DFT results

According to B3LYP-D4/C-PCM with no outer waters, aqueous [Co(C2H7NO)(H2O)4]³⁺ (octahedral, singlet, ligand bound by 1 alcohol OH and 1 amine N, protonated at coordinated alcohol O; ligand, in any protonation state: ethanolamine) has a bond length from Co to the ligand's alcohol OH of 1.912 Å, a Co-N(amino) bond length of 1.923 Å, a minimum Co–O(H2O) bond distance of 1.920 Å and a length of the longest cobalt–water bond of 1.959 Å.